DFT results

When Nb$_2$MoTe$_6$ [C2/m] (+1% biaxial strain parallel to (100)) is calculated with r²SCAN+D3(BJ), the longest Nb bond length in the first coordination shell is 3.241 Å and the strain perpendicular to the (100) plane is -0.739 %.
When HfNb$_2$P [Cmcm] (+4.5% biaxial strain parallel to (001)) is calculated with DFT-r2SCAN, the longest Nb bond length in the first coordination shell is 3.245 Å and the strain perpendicular to the (001) plane is -3.130 %.
We ran DFT-r2SCAN on NbV$_7$B$_8$ [C2] (+1% biaxial strain parallel to (001)) and found that its longest Nb bond length in the first coordination shell is 2.413 Å and its strain perpendicular to the (001) plane is -0.302 %.
We ran DFT-r2SCAN on NbPt$_3$ [P2$_1$/m] (P = 10 GPa) and found that its longest Nb bond length in the first coordination shell is 2.822 Å and its relative volume change is -3.304 %.